Simulation summary

According to r²SCAN, a neutral F interstitial in NbSi3C4 in Pm (32-atom cell) has an electronic density of states near the Fermi level (within about 0.4 eV) of 0.161 states/eV per atom.